Simulation summary

parkerite-type Rh<sub>3</sub>Bi<sub>2</sub>Se<sub>2</sub>; r²SCAN; mass density: 9.90 g/cm3; energy relative to competing phases: 41 meV/atom; atomization energy per atom: 4.07 eV atom⁻¹; DOS(E<sub>F</sub>): 0.40 per eV per atom
BaLa2NiO5 in I4/mcm; GGA-PBE; mass density: 6.60 g/cm3; energy relative to competing phases: 98 meV/atom; atomization energy per atom: 6.02 eV atom⁻¹